DFT results

According to DFT-r2SCAN, migration of the nitrogen interstitial in cubic indium phosphide (space group F4̄3m) (path: the lowest for long-range travel, charge +1) (remark: a change of spin could lower the barrier; a rival form or path lies close; this method missed its lab check) has a migration barrier at a hydrostatic volumetric strain of -1.5% of 1.529 eV, a migration barrier at a hydrostatic volumetric strain of +1.5% of 1.559 eV, an Em at -2% biaxial (001) in-plane strain, most favourable orientation of 1.439 eV, an Em at +2% biaxial (001) in-plane strain, most favourable orientation of 1.508 eV, a diffusion barrier for the most favourable orientation under uniaxial [110] loading, strain -1% of 1.539 eV and a diffusion barrier for the most favourable orientation under uniaxial [110] loading, strain +1% of 1.540 eV.
At the DFT-r2SCAN level, migration of the carbon interstitial in alpha-alumina (path: the lowest for long-range travel, charge +4) (remark: depends on the cell's size; a rival form or path lies close; not checked against measurements) shows a migration barrier at a hydrostatic volumetric strain of -1.5% of 3.729 eV, a migration barrier at a hydrostatic volumetric strain of +1.5% of 3.536 eV, an Em at -2% biaxial (001) in-plane strain of 4.211 eV, an Em at +2% biaxial (001) in-plane strain of 3.000 eV, a diffusion barrier for the most favourable orientation under uniaxial [100] loading, strain -1% of 3.625 eV and a diffusion barrier for the most favourable orientation under uniaxial [100] loading, strain +1% of 3.431 eV.